Bi₃Sb₂ScTe₉ (space group P3m1), tin on the bismuth site (site 3 of 3), 1/9 substitution
functional: PET-OMAD-S+D3(BJ) (machine-learned potential)
substitution energy: -0.27 eV

hexagonal C40 titanium disilicide, (0001) surface plane, d_slab = 8.7 Å
functional: DFT-HSE06
remark: doubtful: it includes the strain energy of another functional's geometry
surface energy: 2.05 J/m2